First-principles data

At the DFT-r2SCAN level, Cu4ZnGa3 (#166) (same cell size and shape as Co4ZnGa3) shows a mean NN distance of 2.442 Å and an average distance from the Cu site to its first coordination shell of 2.562 Å.
At the DFT-HSE06 level, SrSnO3 (Imma) (+3.6% uniaxial strain along [010], other dimensions held) shows a mean NN distance of 2.166 Å, a minimum first-shell distance around Sn of 2.055 Å and a longest Sn–neighbour distance in the first coordination sphere of 2.122 Å.
According to DFT-r2SCAN, PtPd2Al (P4/mmm) (on the lattice of PtPd2In) has a mean NN distance of 2.825 Å and an average of the 12 shortest interatomic distances from the Al site of 2.835 Å.
According to DFT-r2SCAN, MoSi4C5 (#160) (biaxially strained by +1% in the (0001) plane, cell otherwise fixed) has a mean NN distance of 1.914 Å, a minimum first-shell distance around Si of 1.899 Å and a longest Si–neighbour distance in the first coordination sphere of 1.918 Å.
At the DFT-r2SCAN level, Co6Sn5Al (Cmmm) (+3.6% biaxial strain in the (010) plane, other dimensions held) shows a mean NN distance of 2.658 Å, a minimum first-shell distance around Co of 2.635 Å and a longest Co–neighbour distance in the first coordination sphere of 3.318 Å.
At the DFT-PBEsol level, PtMn (#123) shows a mean NN distance of 2.678 Å.
According to DFT-HSE06, BaCa2InO4F (#140) (same cell size and shape as BaCa2GaO4F) has a mean NN distance of 2.191 Å and an average of the 4 shortest interatomic distances from the In site of 2.002 Å.
According to DFT-PBEsol, Rh2Ag (#164) (same cell size and shape as Rh2Pd) has a mean NN distance of 2.619 Å and an average of the 12 shortest interatomic distances from the Ag site of 2.723 Å.